Calculated properties

Compound  Case  Method  Remark  Result
cleavage of the Si-N bond of SiF3-N(SiH3)2, a silicon nitride model cluster, by H₂O with acetic acid assistance in water  with 3 extra explicit water molecules and 1 M etchant, via an associative route  ωB97M-V/C-PCM//B3LYP-D4  this method missed its lab check; in ωB97M-V/SMD it lies below a neighboring minimum, so is no barrier from that side  ΔG of TS2 vs. separated reactants (H transfer, 25 °C) 13.3 kJ/mol
the aqueous cleavage of the Si-O bond of Si(OH)3-OH by HF with H3PO4  3 further explicit waters, etchant at 1 mol/L, its parts already together, associative path  ωB97M-V/C-PCM//B3LYP-D4  this method missed its lab check; in ωB97M-V/SMD it lies below a neighboring minimum, so is no barrier from that side  ΔG of TS2 vs. separated reactants (H transfer, 25 °C) 31.5 kJ/mol
acid hydrolysis of the Si–Ge bond in the SiGe cluster model SiH(GeH3)(OH)-GeH3 by aqueous H3O⁺  3 extra explicit H2O, [etchant] = 1 M, direct route, no adduct  PBE0-D3(BJ)/SMD//B3LYP-D4  this method missed its lab check; in ωB97M-V/SMD it lies below a neighboring minimum, so is no barrier from that side; probably too high, as the hydronium must stay beside the bond  G(TS2, 2 H transfers) − G(separated reactants) at 25 °C 105.6 kJ/mol
BF2-OSi(OH)3 + H3PO4 reaction in water (B–O cleavage, borosilicate glass cluster model)  with 3 extra explicit water molecules and 1 M etchant, via an associative route  LC-ωPBE-D3(BJ)/SMD//B3LYP-D4  this method missed its lab check; no saddle was found, so a constrained structure stands in for it  free-energy change from the separated reactants to the second transition state (B–O bond scission accompanied by hydrogen transfer) at 25 °C 45.8 kJ/mol
the aqueous cleavage of the Si-Br bond of Si(SiH3)3-Br (a cluster model of silicon after a halogen's etch) by F⁻  1 further explicit water, etchant at 1 mol/L, associative path  DLPNO-CCSD(T)/CBS//B3LYP-D4 plus ωB97M-V/SMD solvation  this method missed its lab check; no saddle was found, so a constrained structure stands in for it; with so few waters the separated reactants lie too high, so the etchant seems too reactive  ΔG_TS2 relative to the free reactants (Si-Br breaking, T = 25 °C) -73.3 kJ/mol
the aqueous cleavage of the Ti-O bond of Ti(OH)F2-OTi(OH)3 (a cluster model of TiO2) by HF  3 further explicit waters, etchant at 1 mol/L, a path on which the metal first binds the new group  LC-ωPBE-D3(BJ)/SMD//B3LYP-D4  this method missed its lab check; no saddle was found, so a constrained structure stands in for it; includes the metal's uptake of water; the metal may hold too few waters; forms with a further bridge, which can be much lower, were left out  ΔG_TS2 relative to the free reactants (Ti-O breaking, T = 25 °C) -3.2 kJ/mol
Ti–N bond breaking by HF(aq) aided by H3O⁺(aq) at an oxidized titanium nitride surface (cluster model: TiF3-NHTi(OH)3)  via initial addition of the incoming ligand to the metal, 1 M etchant as a preformed complex, 3 added explicit waters  LC-ωPBE-D3(BJ)/SMD//B3LYP-D4  this method missed its lab check; in ωB97M-V/SMD it lies below a neighboring minimum, so is no barrier from that side; includes the metal's uptake of water; the metal may hold too few waters; forms with a further bridge, which can be much lower, were left out  ΔG of TS2 vs. separated reactants (H transfer, 25 °C) -83.0 kJ/mol
wet-etch step in which aqueous F⁻ breaks the Ge-O bond of the SiGe cluster model Ge(SiH3)3-OH  with 3 extra explicit water molecules and 1 M etchant, via an associative route  PBE0-D3(BJ)/SMD//B3LYP-D4  this method missed its lab check; in ωB97M-V/SMD it lies below a neighboring minimum, so is no barrier from that side  ΔG of TS2 vs. separated reactants (H transfer, 25 °C) 69.2 kJ/mol; Gibbs energy of the third activated complex (breaking of the Ge-O bond and transfer of H) minus that of the separated reactants at 25 °C 79.8 kJ/mol